1. gaseous TaI, name: tantalum monoiodide: B2GP-PLYP-D3(BJ)//ωB97X-D3(BJ) (remark: not checked against measurements; includes a large, rough spin-orbit shift; a ground state's spin is unsure) EA (adiabatic) 1.80 eV
2. Co at the (10-11)[1-210] symmetric tilt grain boundary in hcp Ru, substituting for Ru, 7.6 solute atoms per nm²: PBEsol + Landauer transport (remark: the same calculation in r2SCAN missed its lab check on pure metals' clean boundaries; the functionals differ widely on the added resistance; what a magnetic solute adds depends strongly on the functional; the functionals differ on the solute's moment; may not be converged; its magnetic state is unsure) spin-up specific resistance 0.620 fΩ m², specific resistance of the spin-down channel 0.620 fΩ m²
3. aqueous [Cu(C$_2$HO$_4$)(H$_2$O)$_2$] complex, roughly seesaw, singlet, ligand bound by 2 carboxyl O, protonated at carboxyl O; ligand, in any protonation state: oxalate: B3LYP-D4/C-PCM with no outer waters d(O–H) of the most positively charged hydrogen 0.971 Å, zero-point energy correction 222.8 kJ/mol, coordination number of Cu 4
4. amorphous InGaZnO4 of low density (5.24 g/cm³), O atom (neighbours Ga at 1.87 Å (which has 4 O), Ga at 1.91 Å (5 O), In at 2.14 Å (4 O); 3.65 Å from the defect) at an O vacancy (charge 0; the missing O was bonded to 2 In and 2 Zn; nearest metals In at 2.1 Å, In at 2.1 Å, Zn at 2.5 Å, Zn at 2.6 Å and Ga at 3.7 Å): r²SCAN (remark: not checked against measurements; a learned potential made the glass; includes a lasting rearrangement of the glass; with the core hole its sign may differ) O 1s BE shift (initial state only) vs. mean O BE of the defect-free film -0.43 eV, initial-state chemical shift of the O 1s XPS binding energy from the same atom's defect-free value -1.55 eV
5. gas-phase dissociative electron attachment e⁻ + MoMeF2 → MoF2 + CH3⁻: B2GP-PLYP-D3(BJ)//ωB97X-D3(BJ) (remark: not checked against measurements) 0 K thermochemical threshold energy 2.66 eV
6. alpha-Ti [P63/mmc], Mg migration by the vacancy mechanism, path: the lowest for long-range travel within one plane, on Ti's site, paired with a vacancy of Ti: GGA-PBEsol (remark: a rival form or path lies close; this method missed its lab check) lowest principal component of the activation elastic dipole tensor, transition state minus the orientation average of the ground state (positive if the crystal expands) -6.7 eV, intermediate principal component of the activation elastic dipole, saddle point minus orientation-averaged ground state (positive if it expands the crystal) -0.9 eV, largest eigenvalue of ΔP$_{ij}$ = P$_{ij}$(saddle) − ⟨P$_{ij}$(ground state)⟩ averaged over orientations (positive for lattice expansion) 3.4 eV
7. β-Si$_3$N$_4$(0001) terminated with 6.0 NH$_2$/nm² and 6.0 NH/nm², etch step (*N)Si(OH)3 + HF(g) → *NH + SiF(OH)3(g) (HF breaking the last Si-N back bond; once the site has reacted with 2 H2O), 1.50 nm² surface cell: RPBE//r²SCAN+rVV10 (remark: not checked against measurements) ΔE$_{ads}$ before reaction (negative if bound) -0.58 eV, net reaction energy including product desorption, relative to the separated reactants -1.33 eV, energy of reaction from the isolated reactants to the adsorbed products, without desorption -1.69 eV, desorption energy of the product molecule 0.36 eV
8. clean (010) face of orthorhombic NiSi (Pnma, shortest axis b), surface Ni atom (bonded to 6 Si, and to Ti of the adsorbate; 1.2 Å below the adsorbate-free surface's top heavy atom; one of 2 alike) beside reacted TiCl4 (split into Cl3Ti (on Ni and Si) and Cl (on Si)), at a coverage of 0.89/nm²: RPBE ΔSCF on r²SCAN+rVV10 geometries (remark: its lab check passed, but had no case like this; the thin slab distorts; the surface is metastable, as it has a lower form; its calibration, in a metal, may not carry over; other products may be lower) Ni 2p3/2 XPS peak position on a Fermi-referenced binding-energy scale calibrated with one measured line 853.19 eV
9. a-InGaZnO (In:Ga:Zn = 1:1:2), O atom (bonded to 1 Ga and 3 Zn at 1.83 to 2.27 Å), non-defective cell, melt-quench realization 4: r²SCAN (remark: such values missed their lab check; a learned potential made the glass) C_Q (e²qQ/h) of ¹⁷O -2.47 MHz, EFG tensor asymmetry 0.54
10. LaPt$_2$Si$_2$ [P4/nmm], relaxed using the r2SCAN functional: HSE06 + Boltzmann transport with a constant mean free path (remark: not checked against measurements) Δρ$_⊥$/ρ$_0$ (orbital, averaged over three axes, Bλ = 100 T·nm) 2.2 %, Δρ$_⊥$/ρ$_0$ (orbital, averaged over three axes, Bλ = 1000 T·nm) 57 %, orbital contribution to the longitudinal magnetoresistance at Bλ = 100 T nm, averaged over x, y and z 0.96 %, orbital contribution to the longitudinal magnetoresistance at Bλ = 1000 T nm, averaged over x, y and z 17 %
11. gaseous SnH3Br⁻, doublet, anion of: bromotrihydridotin: ωB97X-D3(BJ) widest H–Sn–H angle 103 deg
12. pair of neutral Kr and Tl atoms in vacuum, lowest-energy state found, with respect to the isolated atoms: scalar-relativistic MP2 (remark: not checked against measurements) interaction energy ΔE$_{int}$ at 0.5 Å 3456.2 eV, interaction energy ΔE$_{int}$ at 0.6 Å 1869.7 eV, interaction energy ΔE$_{int}$ at 0.7 Å 1096.8 eV, interaction energy ΔE$_{int}$ at 0.8 Å 669.6 eV, interaction energy ΔE$_{int}$ at 0.9 Å 414.9 eV, interaction energy ΔE$_{int}$ at 1 Å 262.2 eV
13. gaseous SiH2(NCMe), name: (acetonitrile)dihydridosilicon: ωB97M-V//ωB97X-D3(BJ) ΔE$_{relax}$ (cation, neutral geometry → cation geometry) -0.55 eV
14. aqueous [NbO(NH$_3$)(OH)$_3$(H$_2$O)] complex, distorted octahedral structure, 2S + 1 = 1: ωB97M-V/SMD//B3LYP-D4 with no outer waters intrinsic atomic orbital partial charge on niobium 1.81 e, intrinsic atomic orbital charge on the ammonia ligand 0.22 e, mean partial charge per coordinated hydroxide in the intrinsic atomic orbital basis -0.48 e, IAO fragment charge of coordinated H2O 0.11 e, q$_{IAO}$(O$_{oxo}$) -0.70 e, net atomic charge of the most positive H from IAO population analysis 0.429 e
15. α-quartz SiO$_2$ [P3$_2$21], sulfur-boron pair (S$_{O}$–B$_{Si}$), charge 0, C1 symmetry, local vibrational mode: the 4th highest of 4, in a phonon gap: r²SCAN (remark: its lab check passed, but had no case like this; may lie within the host's longitudinal optical band) wave number within the harmonic approximation 908 1/cm, harmonic vibrational frequency with the defect's ¹¹B replaced by ¹⁰B 917 1/cm
16. L21 Cu$_2$HfAl: GGA-PBEsol (remark: not checked against measurements) (ħω_p)² 32.5 eV²